Relaxed structures from a DFT study of Li on Be's site next to a vacancy of O in BeO (P63mc)

They can include metastable forms and reference structures, such as a clean host or a free molecule. Learned potentials proposed many of the starting structures, and made any amorphous part.

A periodic cell (Be149LiO149, charge +1), relaxed in r2SCAN:
299
Lattice="13.4541 0 0 -6.727 11.6516 0 0 0 13.1118" pbc="T T T"
Be 10.771 1.549 0.011
Be 0.004 1.553 0.003
Be 2.689 1.555 0
Be 5.371 1.555 0.009
Be 8.074 1.551 0.018
Be -1.336 3.887 0.006
Be 1.349 3.885 0
Be 4.033 3.884 0.001
Be 9.421 3.883 0.018
Be -2.686 6.218 0.005
Be 0.005 6.215 0.002
Be 5.379 6.216 0.001
Be 8.065 6.222 0.009
Be -4.038 8.547 0.002
Be -1.344 8.544 0.002
Be 1.347 8.54 0.002
Be 4.037 8.54 0
Be 6.725 8.545 0
Be -5.383 10.875 0.001
Be -2.694 10.875 0.002
Be -0.001 10.868 0.005
Be 2.692 10.864 0.006
Be 5.384 10.871 0.003
O 1.343 3.884 1.65
O 2.689 6.215 1.649
O 4.034 8.546 1.65
O 5.379 1.549 1.656
O -0.001 1.554 1.653
O 2.688 1.553 1.65
O 8.072 1.556 1.673
O 10.764 1.553 1.655
O -1.345 3.885 1.652
O 4.032 3.885 1.653
O 6.732 3.881 1.668
O 9.415 3.882 1.673
O -2.689 6.215 1.651
O -0.001 6.214 1.651
O 5.378 6.217 1.653
O 8.074 6.218 1.656
O -4.036 8.545 1.651
O -1.345 8.544 1.651
O 1.344 8.545 1.651
O 6.726 8.546 1.65
O -5.383 10.875 1.651
O -2.692 10.873 1.651
O 0 10.872 1.651
O 2.69 10.873 1.652
O 5.38 10.875 1.653
Be 1.345 0.776 2.185
Be 4.028 0.774 2.184
Be 6.716 0.768 2.179
Be 9.425 0.768 2.181
Be 12.114 0.773 2.187
Be 0.004 3.107 2.185
Be 2.687 3.107 2.183
Be 5.37 3.106 2.177
Be 8.067 3.11 2.182
Be 10.774 3.105 2.181
Be -1.342 5.441 2.185
Be 1.346 5.438 2.184
Be 4.032 5.44 2.183
Be 6.722 5.448 2.177
Be 9.42 5.451 2.179
Be -2.691 7.772 2.184
Be 0 7.767 2.185
Be 2.69 7.766 2.184
Be 5.38 7.771 2.183
Be 8.071 7.775 2.184
Be -4.039 10.099 2.184
Be -1.35 10.096 2.184
Be 1.344 10.093 2.185
Be 4.038 10.094 2.185
Be 6.727 10.098 2.185
O 1.342 0.777 3.837
O 4.03 0.775 3.833
O 6.721 0.767 3.83
O 9.422 0.77 3.834
O 12.106 0.778 3.839
O -0.002 3.107 3.837
O 2.683 3.106 3.833
O 5.37 3.107 3.831
O 10.771 3.106 3.834
O -1.346 5.438 3.839
O 1.343 5.438 3.836
O 4.031 5.44 3.832
O 6.721 5.448 3.831
O 9.423 5.447 3.83
O -2.691 7.77 3.836
O -0.001 7.768 3.837
O 2.689 7.769 3.836
O 5.379 7.775 3.833
O 8.071 7.773 3.833
O -4.039 10.099 3.834
O -1.348 10.096 3.836
O 1.344 10.097 3.839
O 4.035 10.099 3.837
O 6.725 10.101 3.837
O 8.068 3.109 3.919
Be 8.068 1.49 4.321
Be 6.658 3.923 4.337
Be 9.47 3.919 4.321
Be 5.367 1.547 4.363
Be 10.771 1.549 4.367
Be 0.002 1.553 4.37
Be 2.685 1.554 4.37
Be -1.332 3.888 4.369
Be 1.345 3.886 4.369
Be 4.016 3.889 4.367
Be -2.683 6.227 4.368
Be 0.003 6.216 4.37
Be 2.688 6.216 4.37
Be 5.367 6.228 4.367
Be 8.071 6.23 4.363
Be -4.038 8.55 4.368
Be -1.345 8.544 4.367
Be 1.345 8.54 4.37
Be 4.034 8.544 4.369
Be 6.724 8.549 4.37
Be -5.384 10.876 4.37
Be -2.697 10.873 4.368
Be -0.007 10.861 4.368
Be 2.694 10.861 4.369
Be 5.383 10.873 4.37
O 5.38 1.537 6.005
O -0.006 1.554 6.023
O 2.687 1.552 6.021
O 8.068 1.551 6.012
O 10.754 1.559 6.028
Be 8.06 3.114 5.956
O -1.354 3.883 6.026
O 1.338 3.885 6.019
O 4.023 3.887 6.006
O 6.715 3.89 6.029
O 9.418 3.888 6.012
O -2.692 6.214 6.024
O -0.003 6.214 6.023
O 2.686 6.216 6.02
O 5.372 6.224 6.006
O 8.085 6.223 6.005
O -4.034 8.548 6.018
O -1.345 8.544 6.02
O 1.343 8.547 6.023
O 6.726 8.548 6.021
O 4.031 8.55 6.019
O -5.384 10.876 6.021
O -2.694 10.871 6.018
O -0.001 10.876 6.024
O 2.687 10.882 6.026
O 5.378 10.879 6.023
Be 6.707 0.774 6.542
Be 9.42 0.775 6.544
Be 10.766 3.105 6.544
Be 9.41 5.456 6.542
Be -2.692 7.777 6.548
Be -1.354 10.094 6.548
Be 1.344 0.776 6.556
Be 4.026 0.769 6.556
Be 12.112 0.775 6.557
Be 0.004 3.106 6.551
Be 2.684 3.108 6.557
Be 5.339 3.085 6.57
Be -1.343 5.442 6.551
Be 1.347 5.438 6.555
Be 4.036 5.437 6.554
Be 6.725 5.485 6.57
Be 0 7.767 6.554
Be 2.691 7.766 6.555
Be 5.377 7.773 6.557
Be 8.074 7.78 6.556
Be -4.04 10.1 6.555
Be 1.342 10.093 6.551
Be 4.039 10.095 6.551
Be 6.727 10.1 6.556
O 4.019 0.747 8.206
O 1.335 0.775 8.206
O 6.731 0.775 8.207
O 9.405 0.785 8.212
O 12.094 0.785 8.211
O 5.268 3.02 8.153
O -0.002 3.105 8.205
O 2.664 3.104 8.205
O 10.75 3.114 8.212
O -1.348 5.438 8.212
O 1.344 5.438 8.207
O 4.042 5.433 8.201
O 9.421 5.434 8.207
O 6.746 5.579 8.153
O -2.688 7.777 8.204
O -0.001 7.768 8.208
O 2.69 7.768 8.207
O 5.371 7.792 8.205
O 8.089 7.796 8.206
O -4.04 10.1 8.207
O -1.353 10.091 8.204
O 1.344 10.099 8.212
O 4.037 10.1 8.205
O 6.723 10.107 8.206
Be 0.003 1.549 8.745
Be 2.683 1.552 8.738
Be 5.335 1.56 8.745
Be -1.286 3.891 8.747
Be 1.352 3.885 8.743
Be 4.035 3.864 8.729
Li 6.677 3.912 8.724
Be 0.013 6.218 8.745
Be 2.702 6.207 8.739
Be 5.398 6.224 8.729
Be -2.662 6.266 8.745
Be 8.043 6.25 8.745
Be -1.343 8.543 8.744
Be 1.348 8.53 8.745
Be 4.039 8.538 8.743
Be -4.039 8.56 8.746
Be 6.725 8.552 8.738
Be -0.031 10.823 8.745
Be 2.714 10.819 8.747
Be -5.384 10.876 8.742
Be -2.706 10.869 8.746
Be 5.386 10.874 8.745
Be 10.769 1.55 8.764
Be 8.063 1.154 8.887
Be 9.759 4.092 8.887
O 5.379 1.547 10.398
O 8.075 1.545 10.385
O -0.002 1.554 10.393
O 2.689 1.552 10.391
O 10.763 1.553 10.402
O -1.348 3.883 10.391
O 1.344 3.884 10.393
O 4.042 3.879 10.391
O 9.426 3.886 10.385
O -2.692 6.214 10.39
O 0 6.214 10.392
O 2.694 6.212 10.39
O 5.389 6.211 10.391
O 8.077 6.219 10.398
O -4.034 8.547 10.396
O -1.345 8.544 10.392
O 1.346 8.544 10.392
O 4.036 8.545 10.393
O 6.727 8.546 10.391
O -5.383 10.875 10.393
O -2.692 10.871 10.396
O -0.001 10.875 10.39
O 2.691 10.877 10.391
O 5.38 10.876 10.393
O 6.75 3.871 10.513
Be 1.349 0.775 10.928
Be 4.029 0.776 10.93
Be 12.121 0.769 10.935
Be 0.013 3.104 10.933
Be 2.699 3.108 10.925
Be 5.396 3.115 10.938
Be -1.338 5.443 10.935
Be 1.353 5.436 10.928
Be 4.045 5.432 10.92
Be 6.727 5.42 10.938
Be -2.692 7.778 10.933
Be 0.002 7.766 10.931
Be 2.695 7.761 10.928
Be 5.385 7.76 10.925
Be 8.069 7.774 10.93
Be -4.039 10.099 10.931
Be -1.355 10.094 10.933
Be 1.344 10.088 10.935
Be 4.045 10.088 10.933
Be 6.729 10.095 10.928
Be 6.689 0.771 10.956
Be 9.443 0.764 10.961
Be 8.052 3.119 10.959
Be 10.786 3.091 10.961
Be 9.404 5.473 10.956
O 1.344 0.777 12.578
O 4.034 0.774 12.58
O 6.729 0.777 12.586
O 9.419 0.774 12.587
O 12.109 0.776 12.58
O -0.001 3.107 12.578
O 2.689 3.106 12.577
O 5.376 3.101 12.602
O 8.093 3.095 12.601
O 10.766 3.107 12.587
O -1.345 5.437 12.577
O 1.346 5.437 12.577
O 4.038 5.436 12.576
O 6.729 5.445 12.602
O 9.418 5.435 12.586
O -2.69 7.767 12.578
O 0 7.767 12.578
O 2.691 7.767 12.577
O 5.381 7.769 12.577
O 8.073 7.77 12.58
O -4.037 10.098 12.579
O -1.345 10.098 12.578
O 1.345 10.097 12.577
O 4.036 10.098 12.578
O 6.726 10.099 12.578
Be 6.724 3.885 13.109
Be 2.694 6.212 13.11

A periodic cell (Be149LiO149, net moment 1 μB), relaxed in r2SCAN:
299
Lattice="13.4541 0 0 -6.727 11.6516 0 0 0 13.1118" pbc="T T T"
Be 0.001 1.553 0.001
Be 2.69 1.555 -0.001
Be 5.376 1.556 0.005
Be 8.074 1.553 0.008
Be 10.765 1.552 0.003
Be -1.342 3.885 0.002
Be 1.347 3.884 -0.001
Be 4.035 3.883 0.002
Be 9.419 3.883 0.008
Be -2.691 6.215 0.001
Be 0.002 6.214 0
Be 5.382 6.215 0.002
Be 8.067 6.217 0.005
Be -4.038 8.545 0.001
Be -1.346 8.544 0.001
Be 1.346 8.543 0
Be 4.037 8.542 -0.001
Be 6.726 8.544 -0.001
Be -5.383 10.875 0
Be -2.693 10.875 0.001
Be -0.001 10.874 0.001
Be 2.691 10.871 0.002
Be 5.382 10.873 0.001
O -0.001 1.554 1.652
O 2.689 1.553 1.651
O 5.381 1.55 1.657
O 8.073 1.551 1.659
O 10.763 1.553 1.652
O -1.345 3.884 1.652
O 1.343 3.884 1.651
O 4.033 3.885 1.656
O 6.728 3.883 1.656
O 9.42 3.884 1.659
O -2.69 6.215 1.651
O -0.001 6.215 1.651
O 2.689 6.215 1.65
O 5.379 6.216 1.656
O 8.074 6.216 1.657
O -4.036 8.545 1.652
O -1.346 8.544 1.652
O 1.344 8.545 1.651
O 4.035 8.546 1.651
O 6.726 8.546 1.651
O -5.383 10.875 1.652
O -2.691 10.874 1.652
O 0 10.873 1.651
O 2.69 10.874 1.652
O 5.381 10.875 1.652
Be 1.346 0.777 2.186
Be 4.033 0.776 2.185
Be 6.723 0.774 2.183
Be 9.419 0.774 2.183
Be 12.11 0.776 2.185
Be 0.001 3.107 2.185
Be 2.689 3.107 2.186
Be 5.379 3.108 2.183
Be 8.068 3.109 2.182
Be 10.766 3.107 2.183
Be -1.345 5.439 2.185
Be 1.346 5.438 2.185
Be 4.034 5.438 2.186
Be 6.725 5.438 2.183
Be 9.418 5.442 2.183
Be -2.692 7.769 2.185
Be 0 7.768 2.185
Be 2.69 7.767 2.185
Be 5.381 7.768 2.186
Be 8.071 7.77 2.185
Be -4.037 10.098 2.185
Be -1.347 10.098 2.185
Be 1.344 10.096 2.185
Be 4.036 10.096 2.185
Be 6.727 10.098 2.186
O 1.343 0.777 3.837
O 4.033 0.775 3.834
O 6.727 0.773 3.834
O 9.419 0.776 3.836
O 12.107 0.777 3.837
O -0.002 3.107 3.837
O 2.686 3.106 3.834
O 5.381 3.108 3.839
O 8.07 3.108 3.848
O 10.764 3.106 3.836
O -1.346 5.438 3.837
O 1.343 5.438 3.836
O 4.032 5.439 3.833
O 6.726 5.437 3.839
O 9.421 5.439 3.834
O -2.691 7.768 3.836
O -0.001 7.768 3.837
O 2.689 7.769 3.836
O 5.38 7.772 3.834
O 8.072 7.771 3.834
O -4.038 10.099 3.835
O -1.346 10.098 3.836
O 1.345 10.098 3.837
O 4.035 10.099 3.837
O 6.726 10.1 3.837
Be 8.07 1.54 4.345
Be 9.428 3.892 4.345
Be 0.001 1.554 4.371
Be 2.689 1.554 4.372
Be 5.376 1.551 4.368
Be 10.766 1.552 4.368
Be -1.342 3.886 4.37
Be 1.345 3.885 4.371
Be 4.029 3.887 4.37
Be 6.711 3.893 4.366
Be -2.689 6.217 4.37
Be 0.001 6.215 4.371
Be 2.69 6.214 4.372
Be 5.376 6.218 4.37
Be 8.072 6.22 4.368
Be -4.038 8.546 4.37
Be -1.346 8.544 4.37
Be 1.345 8.543 4.371
Be 4.035 8.544 4.371
Be 6.725 8.545 4.372
Be -5.383 10.875 4.371
Be -2.693 10.875 4.37
Be -0.002 10.871 4.37
Be 2.691 10.871 4.37
Be 5.382 10.874 4.371
O 5.38 1.539 6.008
O -0.003 1.554 6.022
O 2.688 1.553 6.022
O 8.073 1.553 6.018
O 10.761 1.555 6.024
O -1.35 3.884 6.023
O 1.339 3.885 6.019
O 4.025 3.888 6.008
O 6.73 3.882 6.049
O 9.419 3.883 6.018
O -2.692 6.213 6.023
O -0.003 6.215 6.022
O 2.686 6.217 6.021
O 5.372 6.222 6.008
O 8.084 6.223 6.008
O -4.034 8.547 6.019
O -1.345 8.544 6.021
O 1.343 8.546 6.022
O 4.032 8.549 6.019
O 6.726 8.546 6.022
O -5.383 10.875 6.022
O -2.692 10.871 6.019
O 0 10.876 6.023
O 2.688 10.878 6.023
O 5.379 10.877 6.022
Be 8.075 3.105 6.366
Be 1.345 0.777 6.557
Be 4.031 0.772 6.559
Be 6.714 0.777 6.551
Be 9.423 0.773 6.552
Be 12.111 0.775 6.557
Be 0.001 3.108 6.555
Be 2.687 3.109 6.56
Be 5.349 3.09 6.579
Be 10.768 3.104 6.552
Be -1.345 5.44 6.556
Be 1.346 5.438 6.557
Be 4.038 5.436 6.557
Be 9.411 5.449 6.551
Be 6.725 5.474 6.579
Be -2.692 7.771 6.554
Be -0.001 7.768 6.556
Be 2.69 7.767 6.557
Be 5.378 7.769 6.56
Be 8.074 7.774 6.559
Be -4.037 10.098 6.557
Be -1.349 10.097 6.554
Be 1.343 10.096 6.556
Be 4.036 10.096 6.555
Be 6.727 10.098 6.557
O 4.02 0.749 8.207
O 1.338 0.775 8.207
O 6.733 0.782 8.206
O 9.418 0.774 8.208
O 12.103 0.78 8.209
O 5.264 3.028 8.159
O -0.006 3.107 8.207
O 2.661 3.105 8.206
O 10.765 3.108 8.208
O -1.347 5.438 8.209
O 1.342 5.439 8.207
O 4.037 5.437 8.202
O 9.416 5.429 8.206
O 6.737 5.578 8.159
O -2.689 7.769 8.207
O -0.001 7.768 8.207
O 2.688 7.769 8.207
O 5.368 7.794 8.206
O 8.088 7.796 8.207
O -4.037 10.098 8.207
O -1.346 10.096 8.207
O 1.344 10.099 8.209
O 4.033 10.103 8.207
O 6.724 10.105 8.207
Be 0.001 1.553 8.743
Be 2.687 1.553 8.738
Be 5.349 1.565 8.739
Be -1.324 3.889 8.746
Be 1.345 3.884 8.743
Be 4.041 3.867 8.732
Li 6.768 3.86 8.695
Be -2.684 6.229 8.745
Be 0.005 6.216 8.743
Be 2.699 6.209 8.74
Be 5.399 6.218 8.732
Be 8.046 6.236 8.739
Be -1.345 8.544 8.743
Be 1.346 8.539 8.743
Be 4.035 8.544 8.743
Be 6.725 8.548 8.738
Be -4.037 8.553 8.745
Be -5.383 10.875 8.742
Be -2.699 10.87 8.745
Be -0.009 10.861 8.745
Be 2.696 10.853 8.746
Be 5.382 10.874 8.743
Be 8.078 1.415 8.789
Be 10.768 1.551 8.751
Be 9.541 3.948 8.789
O 5.379 1.548 10.396
O 8.075 1.549 10.385
O -0.001 1.554 10.393
O 2.689 1.553 10.392
O 10.763 1.553 10.395
O -1.346 3.884 10.393
O 1.343 3.885 10.394
O 4.036 3.882 10.394
O 9.423 3.884 10.385
O -2.692 6.215 10.392
O -0.001 6.215 10.393
O 2.691 6.214 10.392
O 5.383 6.215 10.394
O 8.075 6.219 10.396
O -4.034 8.547 10.396
O -1.345 8.544 10.393
O 1.344 8.545 10.393
O 4.034 8.546 10.394
O 6.727 8.546 10.392
O -5.382 10.875 10.393
O -2.692 10.872 10.396
O -0.001 10.875 10.392
O 2.69 10.875 10.393
O 5.38 10.875 10.393
O 6.738 3.877 10.518
Be 1.348 0.777 10.927
Be 4.035 0.779 10.927
Be 6.709 0.778 10.934
Be 9.426 0.772 10.939
Be 12.114 0.774 10.93
Be 0.005 3.107 10.93
Be 2.698 3.109 10.924
Be 5.398 3.118 10.931
Be 8.052 3.119 10.943
Be 10.771 3.102 10.939
Be -1.344 5.44 10.93
Be 1.349 5.437 10.926
Be 4.044 5.432 10.92
Be 6.726 5.417 10.931
Be 9.408 5.452 10.934
Be -2.693 7.771 10.929
Be 0 7.767 10.928
Be 2.693 7.764 10.926
Be 5.383 7.76 10.924
Be 8.07 7.767 10.927
Be -4.037 10.098 10.929
Be -1.35 10.097 10.929
Be 1.344 10.095 10.93
Be 4.039 10.093 10.93
Be 6.728 10.096 10.927
O 1.344 0.777 12.578
O 4.034 0.774 12.58
O 6.728 0.777 12.58
O 9.419 0.774 12.58
O 12.108 0.777 12.579
O -0.001 3.107 12.579
O 2.688 3.107 12.579
O 5.371 3.1 12.601
O 8.089 3.097 12.599
O 10.766 3.107 12.58
O -1.346 5.437 12.578
O 1.345 5.438 12.578
O 4.036 5.437 12.579
O 6.728 5.45 12.601
O 9.418 5.436 12.58
O -2.691 7.767 12.579
O 0 7.768 12.578
O 2.69 7.768 12.578
O 5.38 7.77 12.579
O 8.073 7.771 12.58
O -4.037 10.098 12.58
O -1.345 10.098 12.579
O 1.345 10.098 12.578
O 4.036 10.098 12.579
O 6.726 10.099 12.578
Be 6.725 3.885 13.102
Be 2.693 6.212 13.11

A periodic cell (Be149LiO149, charge -1), relaxed in r2SCAN:
299
Lattice="13.4541 0 0 -6.727 11.6516 0 0 0 13.1118" pbc="T T T"
Be 2.691 1.555 -0.001
Be 5.381 1.556 0.003
Be 8.073 1.557 0.001
Be 1.345 3.883 -0.001
Be 4.037 3.882 0.005
Be 9.415 3.881 0.001
Be -0.002 6.214 -0.001
Be 5.383 6.214 0.005
Be 8.069 6.213 0.003
Be -4.038 8.544 -0.001
Be 1.345 8.546 -0.001
Be 4.036 8.545 -0.001
Be 6.726 8.543 -0.001
Be -5.382 10.875 -0.001
Be -2.691 10.876 -0.001
O 10.763 1.553 1.65
O 0 1.553 1.651
O 2.69 1.553 1.652
O 5.382 1.551 1.658
O 8.073 1.551 1.657
O -1.346 3.884 1.651
O 1.344 3.884 1.652
O 4.033 3.885 1.659
O 6.727 3.884 1.656
O 9.42 3.884 1.657
O -2.691 6.214 1.65
O -0.001 6.215 1.651
O 2.688 6.215 1.651
O 5.379 6.216 1.659
O 8.075 6.215 1.658
O -4.036 8.545 1.651
O -1.346 8.544 1.651
O 1.344 8.545 1.651
O 4.035 8.545 1.652
O 6.727 8.545 1.652
O -5.382 10.875 1.651
O -2.691 10.874 1.651
O 0 10.874 1.65
O 2.69 10.875 1.651
O 5.381 10.875 1.651
Be 1.346 0.777 2.186
Be 4.037 0.777 2.187
Be 6.728 0.777 2.189
Be 9.416 0.778 2.187
Be 12.108 0.777 2.185
Be -0.001 3.108 2.185
Be 2.691 3.108 2.188
Be 5.386 3.109 2.192
Be 8.069 3.109 2.189
Be 10.761 3.107 2.187
Be -1.347 5.437 2.185
Be 1.345 5.438 2.186
Be 4.035 5.438 2.189
Be 6.727 5.432 2.192
Be 9.417 5.436 2.189
Be -2.692 7.767 2.185
Be -0.001 7.768 2.185
Be 2.69 7.768 2.186
Be 5.381 7.767 2.188
Be 8.072 7.766 2.187
Be -4.036 10.098 2.186
Be -1.345 10.099 2.185
Be 1.344 10.099 2.185
Be 4.035 10.098 2.185
Be 6.727 10.097 2.186
O 1.345 0.776 3.836
O 4.034 0.775 3.835
O 6.729 0.775 3.836
O 9.42 0.776 3.836
O 12.11 0.776 3.835
O -0.001 3.106 3.835
O 2.688 3.106 3.835
O 5.386 3.108 3.845
O 8.073 3.107 3.841
O 10.765 3.105 3.836
O -1.345 5.437 3.836
O 1.344 5.438 3.836
O 4.033 5.439 3.834
O 6.728 5.433 3.845
O 9.42 5.436 3.836
O -2.691 7.767 3.836
O -0.001 7.768 3.836
O 2.69 7.769 3.836
O 5.381 7.77 3.835
O 8.072 7.77 3.835
O -4.037 10.098 3.835
O -1.345 10.098 3.836
O 1.345 10.098 3.836
O 4.036 10.099 3.835
O 6.727 10.098 3.836
Be 0 1.553 4.372
Be 2.692 1.554 4.374
Be 5.383 1.553 4.376
Be 8.073 1.558 4.378
Be 10.763 1.553 4.373
Be -1.347 3.883 4.372
Be 1.346 3.883 4.373
Be 4.038 3.885 4.376
Be 6.734 3.88 4.409
Be 9.414 3.88 4.378
Be -2.693 6.212 4.375
Be -0.001 6.214 4.372
Be 2.691 6.214 4.374
Be 5.381 6.212 4.376
Be 8.073 6.213 4.376
Be -4.037 8.544 4.373
Be -1.347 8.545 4.373
Be 1.345 8.545 4.372
Be 4.037 8.544 4.373
Be 6.727 8.542 4.374
Be -5.381 10.874 4.373
Be -2.691 10.876 4.373
Be 0 10.878 4.375
Be 2.691 10.876 4.372
Be 5.382 10.874 4.372
O 5.38 1.54 6.009
O 8.08 1.546 6.019
O 0.001 1.553 6.021
O 2.69 1.553 6.022
O 10.768 1.551 6.019
O -1.343 3.884 6.019
O 1.341 3.885 6.019
O 4.026 3.889 6.01
O 9.428 3.881 6.019
O -2.689 6.214 6.022
O -0.002 6.215 6.021
O 2.686 6.217 6.021
O 5.372 6.22 6.01
O 8.084 6.222 6.009
O -4.033 8.547 6.019
O -1.345 8.544 6.022
O 1.343 8.545 6.021
O 4.032 8.547 6.019
O 6.727 8.545 6.022
O -5.381 10.874 6.021
O -2.691 10.871 6.019
O 0.001 10.874 6.022
O 2.692 10.872 6.019
O 5.382 10.874 6.021
O 6.742 3.875 6.068
Be 1.347 0.777 6.559
Be 4.04 0.775 6.562
Be 6.729 0.788 6.562
Be 9.419 0.778 6.56
Be 12.109 0.776 6.558
Be -0.001 3.108 6.558
Be 2.692 3.111 6.562
Be 5.37 3.097 6.587
Be 8.104 3.088 6.644
Be 10.763 3.105 6.56
Be -1.349 5.436 6.558
Be 1.345 5.438 6.558
Be 4.04 5.435 6.56
Be 9.409 5.43 6.562
Be 6.73 5.453 6.587
Be -2.692 7.765 6.559
Be -0.001 7.768 6.557
Be 2.69 7.767 6.558
Be 5.379 7.765 6.562
Be 8.075 7.765 6.562
Be -4.034 10.097 6.558
Be -1.344 10.1 6.559
Be 1.344 10.101 6.558
Be 4.034 10.098 6.558
Be 6.727 10.096 6.559
O 4.019 0.75 8.207
O 1.341 0.774 8.207
O 6.736 0.792 8.203
O 9.433 0.763 8.203
O 12.112 0.774 8.206
O 5.254 3.033 8.165
O -0.006 3.107 8.207
O 2.657 3.106 8.207
O 10.782 3.1 8.203
O -1.347 5.437 8.207
O 1.34 5.44 8.207
O 4.032 5.44 8.204
O 9.409 5.422 8.203
O 6.727 5.585 8.165
O -2.69 7.764 8.208
O -0.002 7.768 8.207
O 2.686 7.771 8.207
O 5.365 7.797 8.207
O 8.087 7.795 8.207
O -4.036 10.097 8.208
O -1.343 10.099 8.208
O 1.344 10.099 8.207
O 4.033 10.102 8.207
O 6.726 10.103 8.207
Be -0.001 1.554 8.74
Be 2.691 1.554 8.737
Be 5.368 1.568 8.732
Be 8.106 1.63 8.694
Be 10.763 1.554 8.736
Li 6.801 3.841 8.686
Be 9.368 3.816 8.694
Be -1.351 3.884 8.742
Be 1.339 3.884 8.742
Be 4.042 3.867 8.733
Be -2.705 6.2 8.74
Be -0.003 6.214 8.741
Be 2.697 6.211 8.74
Be 5.399 6.217 8.733
Be 8.053 6.218 8.732
Be -4.035 8.547 8.742
Be -1.347 8.545 8.741
Be 1.344 8.547 8.741
Be 4.033 8.55 8.742
Be 6.726 8.544 8.737
Be -5.381 10.874 8.74
Be -2.693 10.872 8.742
Be 0.005 10.894 8.74
Be 2.688 10.879 8.742
Be 5.38 10.875 8.74
O -0.001 1.554 10.393
O 2.689 1.553 10.393
O 5.377 1.551 10.396
O 8.075 1.558 10.379
O 10.765 1.552 10.391
O -1.347 3.885 10.394
O 1.34 3.886 10.396
O 4.03 3.885 10.397
O 9.415 3.879 10.379
O -2.693 6.213 10.391
O -0.003 6.215 10.393
O 2.687 6.216 10.394
O 5.377 6.219 10.397
O 8.072 6.219 10.396
O -4.035 8.546 10.396
O -1.346 8.545 10.393
O 1.343 8.546 10.393
O 4.032 8.548 10.396
O 6.726 8.546 10.393
O -5.382 10.875 10.393
O -2.692 10.872 10.396
O 0 10.877 10.391
O 2.689 10.875 10.394
O 5.381 10.875 10.393
O 6.726 3.884 10.527
Be 1.347 0.778 10.925
Be 4.041 0.782 10.924
Be 6.729 0.791 10.911
Be 9.409 0.785 10.916
Be 12.106 0.778 10.924
Be -0.002 3.109 10.926
Be 2.696 3.111 10.924
Be 5.399 3.119 10.928
Be 8.054 3.118 10.919
Be 10.751 3.11 10.916
Be -1.351 5.437 10.924
Be 1.345 5.438 10.925
Be 4.043 5.433 10.921
Be 6.725 5.416 10.928
Be 9.406 5.428 10.911
Be -2.694 7.765 10.924
Be -0.002 7.768 10.925
Be 2.69 7.767 10.925
Be 5.381 7.761 10.924
Be 8.071 7.76 10.924
Be -4.036 10.097 10.927
Be -1.345 10.102 10.924
Be 1.343 10.102 10.924
Be 4.033 10.099 10.926
Be 6.726 10.096 10.925
O 1.344 0.776 12.578
O 4.033 0.774 12.581
O 6.728 0.779 12.577
O 9.418 0.776 12.576
O 12.108 0.777 12.578
O -0.002 3.107 12.579
O 2.686 3.107 12.581
O 5.367 3.1 12.604
O 8.085 3.099 12.601
O 10.764 3.107 12.576
O -1.346 5.438 12.578
O 1.343 5.438 12.579
O 4.035 5.438 12.583
O 9.416 5.435 12.577
O 6.726 5.453 12.604
O -2.691 7.767 12.578
O -0.001 7.768 12.578
O 2.689 7.769 12.579
O 5.379 7.772 12.581
O 8.073 7.771 12.581
O -4.037 10.098 12.58
O -1.346 10.098 12.578
O 1.344 10.098 12.578
O 4.035 10.099 12.579
O 6.726 10.099 12.578
Be -0.001 1.554 13.111
Be 10.76 1.555 13.107
Be -1.349 3.883 13.109
Be 6.727 3.884 13.099
Be -2.696 6.211 13.108
Be 2.693 6.213 13.111
Be -1.347 8.545 13.11
Be 0 10.881 13.108
Be 2.69 10.878 13.109
Be 5.381 10.875 13.111
